Formula  System  Theory  Remark  Result
Mo replacing Co at the Σ5 (310) symmetric tilt boundary about [001] in fluorite-structured CoSi2  one solute atom per 0.89 nm²  DFT-r2SCAN  not checked against measurements; a lower, rearranged form isn't counted; the solute relaxes over 1 Å off that site  segregation energy from its most stable form, off the lattice sites beside an empty Co site, in bulk CoSi2 (negative if bound) (most stable site) -2.14 eV
amorphous SiO2 surface carrying 4.1 × 10¹⁴ OH/cm²  band of the O-H stretch of hydrogen-bonded OH bonded to Si (the higher in wavenumber of 2 such; one mode per cell) at the reacting site before the step (O)2Hf(NEtMe)2* + H2O → (O)2Hf(NEtMe)(OH)* + HNEtMe (earlier: Hf(NEtMe)4 binds at O-H and loses NEtMe as HNEtMe, then the grafted group loses NEtMe as HNEtMe to another O-H), 1.5 nm² cell  DFT-PBEsol  not checked against measurements; one small patch, and a learned potential made the glass  surface-normal component of the infrared intensity per cell 4.0 km/mol